Simulation summary

Calculations on random substitution of nickel by niobium in orthorhombic NiSi (Pnma) (concentration 24% on the nickel sublattice, 12.0 per 100 sites overall) with PBEsol (remark: the lattice partly rebuilt itself on relaxing; a cell changed shape, which a film might not allow; not fully relaxed) yield a density of 6.09 g/cm³ and a volume change from the perfect crystal with as many sites (uncertain by 0.5 points or more) of 9.5 %.
With LAK with a full core hole on r2SCAN geometries, we obtain for an O atom (neighbours Ga at 1.93 Å (which has 4 O), Ga at 1.93 Å (4 O), Zn at 1.99 Å (4 O), Zn at 2.16 Å (4 O); 1.76 Å from the defect) at an O vacancy (charge +2; the missing O was bonded to 1 In, 1 Ga and 2 Zn; nearest metals Ga at 2.0 Å, Zn at 2.1 Å, Zn at 2.5 Å, In at 2.7 Å and Ga at 3.5 Å) in amorphous oxide with a metal composition of In:Ga:Zn = 1:3:2 (remark: such values missed their lab check; a learned potential made the glass; includes a lasting rearrangement of the glass) a shift of the onset of the O K-edge absorption (relative to the same atom without the defect) of 0.39 eV and a shift of the centroid of the O K-edge absorption (relative to the same atom without the defect) of -0.14 eV.